Calculated properties

Calculations on CHCHNH adsorbed on the Co/Si-terminated CoSi2(110) surface with rev-vdW-DF2 yield a C–N bond distance in the adsorbate of 1.40 Å and a N–H bond distance in the adsorbate of 1.03 Å.